Compound; Space group; Case; Method; Lattice constant a [Å]; c [Å]; Mean distance between the dopant and its 2 nearest neighbours [Å]; Volume change per atom [%]
RbWN2F; P4/mmm; C substituting for N, 25% C; r²SCAN; 3.998; 4.408; 2.085; 2.579